First-principles data

trigonal Rb2NaRhBr6(11-20) surface in P-3m1, 11.0 Å film / mBEEF / electron affinity: 4.40 eV
LaPtI, Te substituting for I in a sheet, 1 in 8 / r²SCAN+D3(BJ) (remark: doubtful) / electron affinity: 4.87 eV
monoclinic In2HfSiO7(010) surface in Cm, 4.4 Å film / HSE06 / electron affinity: 3.52 eV
monoclinic Zr3S2Se4 in C2/m, 2D form, 1 layer / LDA / electron affinity: 5.43 eV
AlBiS2 in R-3m, (11-20) surface, 10.5 Å film / mBEEF / electron affinity: 4.71 eV
orthorhombic InAlS3 in Cmc21, 2D form, 2 layers / TM / electron affinity: 4.40 eV
Pt2S3Se, neutral S on the Se site in a sheet, 36-atom cell / LDA (remark: doubtful) / electron affinity: 4.73 eV
tetragonal MnFe2F8(101) surface in I-42m, 8.7 Å film / HSE06 (remark: not the ground state) / electron affinity: 6.43 eV
In3Ga3STe5, neutral Te on the S site in a sheet, 60-atom cell / HSE06 (remark: doubtful) / electron affinity: 3.67 eV
cubic Ca2Sn in Fm-3m, (111) surface, 8.6 Å film / PBEsol+D3(BJ) / electron affinity: 0.98 eV
tetragonal Li2AgAsS4(100) surface in I-42m, 8.3 Å film / PBEsol / electron affinity: 4.87 eV
Y2Sc2CSn2 in I4/mmm, (001) surface, 15.5 Å film / r2SCAN / electron affinity: 3.15 eV
tetragonal Rb4KI5(001) surface in I4/mmm, 18.1 Å film / HSE06 / electron affinity: 1.45 eV
monoclinic AlNbO4 in C2/m, (110) surface, 10.7 Å film / PBEsol / electron affinity: 3.70 eV
rhombohedral CsCrTe2(11-20) surface in R-3m, 8.3 Å film / MS0 / electron affinity: 3.05 eV
Ca2MnI6 in P-31m, sheet, 1 layer / rVV10 / electron affinity: 4.20 eV